Compound; Space group; System; Theory; Potential energy offset for electrons across the fault, cation-face side minus anion-face side [eV]
CdS; F-43m, #216; extrinsic stacking fault (ESF) on (111); PBEsol on r2SCAN geometries; 0.066
GaN; P6₃mc, #186; I2-type BSF on (0001), ε∥ = −2% (biaxial, in-plane, tension positive); LDA on r2SCAN geometries; -0.118
ZnTe; F-43m; coherent twin boundary on (111), a rotation twin, under 2% compressive biaxial strain in the plane; HSE06 on r2SCAN geometries; -0.010
SiC; P63mc; stacking fault (4,1) on (0001), 4H polytype, Zhdanov numbers counted towards the Si face; LDA on r2SCAN geometries; -0.064
ZnS; F-43m, #216; intrinsic stacking fault (ISF) on (111), ε⊥ = −3% (tension positive), energies as enthalpies at the resulting constant normal stress; LDA on r2SCAN geometries; 0.014
InN; P6₃mc, #186; T2 (I3) stacking fault on (0001); PBEsol on r2SCAN geometries; -0.165
InSb; F-43m, #216; hexagonal stacking band of 4 layers on (111), both boundaries taken together; PBEsol on r2SCAN geometries; -0.010
BeO; P6₃mc, #186; extrinsic stacking fault (ESF) on (0001); PBEsol on r2SCAN geometries; -0.405
InP; P63mc; inclusion of four cubically stacked layers on (0001), both faces together; HSE06 on r2SCAN geometries; -0.068
AlN; P6₃mc, #186; extrinsic stacking fault (ESF) on (0001); LDA on r2SCAN geometries; -0.838